Calculated properties

| formula | system | theory | remark | ¹⁷O quadrupole coupling constant (C_Q) [MHz] |
|---|---|---|---|---|
| low-density amorphous structure of InGaZnO4 at 5.24 grams per cubic centimetre | O atom (bonded to 1 Ga and 2 Zn at 1.82 to 1.94 Å), defect-free, melt-quenched sample 7 | HSE06 on r²SCAN geometries | such values missed their lab check; a learned potential made the glass | 4.56 |